| crystal | symmetry | functional | result |
|---|---|---|---|
| Ca2Pd3Ag | P63/mmc | DFT-r2SCAN | mean Bader basin volume V_Bader of Ca 14.0 Å^3; mean Bader basin volume V_Bader of Pd 22.6 Å^3; mean Bader basin volume V_Bader of Ag 21.0 Å^3 |
| orthorhombic As9Ba7Ga4 | Pmmn, #59 | r²SCAN+rVV10 | mean net atomic charge of Ba from Bader analysis 1.34 e; mean net atomic charge of Ga from Bader analysis 0.54 e; mean net atomic charge of As from Bader analysis -1.28 e |
| orthorhombic Mg2Pd8Si | Immm, #71 | DFT-r2SCAN | average interband ε₂ between 800 and 2500 nm 37 |
| hexagonal CFKMnO3 | P-6c2, #188 | r²SCAN+U | oxygen 2p occupation number per atom 4.8; centre of gravity of the occupied O 2p states with respect to the top of the valence band -3.88 eV; fluorine 2p occupation number per atom 5.8; centre of gravity of the occupied F 2p states with respect to the top of the valence band -3.95 eV |